DFT results

scandium copper oxide (ScCu2O4) in C2/c, #15, lutetium substitutional on scandium, 1 out of 4 by MACE-MPA-0 (machine-learned potential) -> substitution energy -0.7 eV
PdZn7 intermetallic in Fm-3m, #225, magnesium substitutional on zinc (next to 12 Zn), 1 out of 28 by BEEF-vdW (remark: doubtful: it includes the strain energy of another functional's geometry) -> substitution energy -0.1 eV
LaYAgAl intermetallic in P4mm, #99, indium substitutional on aluminum, 1 out of 8 by PET-MAD-S 1.6 (machine-learned potential) -> substitution energy -0.3 eV
TiTa5Al2C4 in P3m1, Hf substituting for Ti, 1 in 4 by r²SCAN+SOC (remark: doubtful: it includes the strain energy of another functional's geometry) -> substitution energy 0.2 eV
Hf2Zn3Ga intermetallic in Fmmm, #69, indium substitutional on zinc (site 2 of 2), 1 out of 18 by r²SCAN+SOC (remark: doubtful: it includes the strain energy of another functional's geometry) -> substitution energy 0.5 eV
Pb4Se3Te in P4/mmm, P substituting for Te, 1 in 4 by DFT-PBEsol -> substitution energy 1.1 eV
α-SrSiO3 in C2/c, #15, barium substitutional on strontium (site 1 of 2), 1 out of 6 by r²SCAN+D3(BJ)-ATM (remark: doubtful: it includes the strain energy of another functional's geometry) -> substitution energy 0.3 eV
CrCo2Ga in Fm-3m, Mo substituting for Cr, 1 in 8 by DFT (r2SCAN) -> substitution energy -0.4 eV
CaF2 in Fm-3m, Ta substituting for Ca, 1 in 8 by PET-OMat-S+D3(BJ) (machine-learned potential) -> substitution energy 8.9 eV
Sb2S2Se in C2/m, P substituting for S (3-fold site), 1 in 12 by r²SCAN+D3(BJ) -> substitution energy 1.6 eV
beta-HgS in F-43m, Bi substituting for S, 1 in 16 by DFT (r2SCAN) -> substitution energy 1.9 eV
TiTaW in P3m1, Hf substituting for Ta, 1 in 9 by hybrid DFT (HSE06) -> substitution energy 0.7 eV
CuAlSeTe in Cc, #9, sulfur substitutional on tellurium, 1 out of 10 by r²SCAN+D4+SOC (remark: doubtful: it includes the strain energy of another functional's geometry) -> substitution energy -1.0 eV
magnesium tantalum manganese nitride (Mg4Ta3MnN8) in R-3m, #166, phosphorus substitutional on nitrogen (next to 3 Mg and 3 Ta), 1 out of 16 by DFT-PBEsol -> substitution energy 4.3 eV
Zr5Te6 in P-3m1, Sc substituting for Zr (site 4 of 4), 1 in 15 by hybrid DFT (HSE06) (remark: doubtful: it includes the strain energy of another functional's geometry) -> substitution energy -0.7 eV
ZrSnTeS3, P substituting for S (site 1 of 3) in a sheet, 1 in 18 by PET-MAD-S 1.6 (machine-learned potential) -> substitution energy 2.2 eV
Hf5C4N in C2/m, #12, zirconium substitutional on hafnium (site 1 of 3), 1 out of 15 by DFT (r2SCAN) -> substitution energy 0.1 eV
titanium tantalum carbide (TiTaC2) in I4_1/amd, #141, oxygen substitutional on carbon, 1 out of 16 by DFT-PBEsol -> substitution energy -3.2 eV
ordered Cd0.5Zn0.5O in Cmmm, #65, aluminum substitutional on cadmium, 1 out of 8 by DFT (r2SCAN) -> substitution energy -4.4 eV
titanium vanadium carbide (Ti2V3C4) in C2/m, #12, chromium substitutional on vanadium (5-fold site), 1 out of 9 by MACE-MPA-0 (machine-learned potential) -> substitution energy 0.7 eV
wolframite-type NiMoO4, iridium substitutional on nickel, 1 out of 4 by mBEEF (remark: not the ground state; doubtful: it includes the strain energy of another functional's geometry) -> substitution energy 2.9 eV
hafnium titanium carbide (Hf2TiC3) in P-3m1, #164, silicon substitutional on carbon (site 3 of 4), 1 out of 24 by r²SCAN+SOC (remark: doubtful: it includes the strain energy of another functional's geometry) -> substitution energy 3.8 eV
NaBC in P-6m2, #187, germanium substitutional on boron, 1 out of 12 by DFT (LDA) (remark: doubtful: it includes the strain energy of another functional's geometry) -> substitution energy 2.6 eV
Ga4Al4AsSb7 in Cm, #8, magnesium substitutional on aluminum (site 4 of 4), 1 out of 12 by DFT (r2SCAN) -> substitution energy 0.3 eV